one-shot HSE06 on r²SCAN+rVV10 orbitals and geometries run on a free-standing (001) film of 8 cation layers cut from polar orthorhombic (Pca21) Hf0.5Zr0.5O2, polar axis c, Hf and Zr in alternate planes, bare, faces named by its polarization as cut (remark: not checked against measurements) finished: bulk energy difference ΔE, parent phase minus monoclinic (P21/c) phase = 66.7 meV per cation
LDA on r²SCAN+rVV10 geometries run on freestanding (110)-oriented tetragonal ZrO2 (P42/nmc) thin film with a thickness of 8 cation layers, indexed on a 3.6 × 3.6 × 5.2 Å cell, with 2 × (O replaced by 2 F) on each face per 26 Å² cell (remark: not checked against measurements) finished: bulk energy difference ΔE, parent phase minus monoclinic (P21/c) phase = 54.7 meV per cation
r²SCAN on r²SCAN+rVV10 geometries run on free-standing (100) slab of polar orthorhombic (Pca21) HfO2 with 2 cation layers, polar axis c, bare (remark: not checked against measurements) finished: bulk energy difference ΔE, parent phase minus monoclinic (P21/c) phase = 61.7 meV per cation